According to r2SCAN+rVV10, Ba2 N1 Pt1 Sb1 (No. 123) has a reflectance (450 nm) of 35 %, a reflectance (550 nm) of 46 %, a reflectance (633 nm) of 46 % and a reflectance (650 nm) of 45 %.